Computed values

Q: What does rev-vdW-DF2 give for subsurface interstitial N in stepped Ru(10-15) (most stable subsurface site at depths of 2.15 to 4.3 Å, 1.0 N per nm²)?
A: The largest displacement of a host atom is 0.15 Å and the strain energy of the host lattice is 0.82 eV.